Computed values

At the TPSS level, rhombohedral HfTeCl2 in #160 shows an energy of formation of -0.93 eV/atom.

According to GW (G0W0@HSE06), cubic IrPS in #198 has a calculated smallest direct gap of 3.333 eV.

At the HSE03 level, triclinic AgAuBr2Cl2 in #2 shows a calculated smallest direct gap of 1.246 eV.

At the HISS level, tetragonal SrYAl4 in #119 shows a volume of 24.7 Å³/atom.

According to DFT-r2SCAN, hexagonal Ru2Pt in #194 has a density of states within about 0.2 eV of the Fermi level of 1.126 states/eV per atom, a Drude plasma energy (mean over directions) of 7.232 eV, a Drude plasma energy (in the basal plane) of 7.589 eV, a Drude plasma energy (along c) of 6.460 eV, a resistivity times mean free path, ρλ (mean over directions) of 5.076 10⁻¹⁶ Ω m² and a resistivity times mean free path, ρλ (in the basal plane) of 4.874 10⁻¹⁶ Ω m².

According to DFT-r2SCAN, hexagonal TaIr3 in #194 has a phonon-limited resistivity at 300 K of 9.4 μΩ cm.

According to mBEEF, orthorhombic Rb2VCl3F in #71 (remark: not the ground state) has a net moment of 0.43 μB/atom.

According to DFT-PBEsol, tetragonal BeCu2Cl4 in #121 has a volume of 19.4 Å³/atom.

According to PET-OMat-S (machine-learned potential), cubic boron monophosphide has a mean lattice thermal conductivity at 300 K of 406.9 W/(m K) and a mean lattice thermal conductivity at 300 K with a single isotope of each element of 454.4 W/(m K). In experiments on it, the thermal conductivity is 490 W/(m K).

According to DFT-PBEsol, monoclinic Zn2Sn2BiP2As in #5 has a highest zone-centre vibration of the computed cell of 307.2 cm⁻¹ and an energy of mixing from Zn2Sn2P3As and Zn2Sn2Bi3As in the C2 structure of 34.93 meV/atom.

At the DFT-r2SCAN level, rhombohedral CuGaW2O6 in #146 (+1.6% biaxial strain in the (0001) plane, other dimensions held) shows a density of states within about 0.2 eV of the Fermi level of 0.540 states/eV per atom, an energy relative to the unstrained cell of 7.215 meV/atom and a mean in-plane stress, positive in tension of 6.533 GPa.

At the Stillinger-Weber (force field) level, rhombohedral Hg2Zn4S5Se in #160 shows a bulk modulus of 83 GPa.